Computed values

Sn2Ta2O7 (Fd-3m) was studied in DFT (PBEsol), where its E$_{form}$ equals -2.26 eV per atom.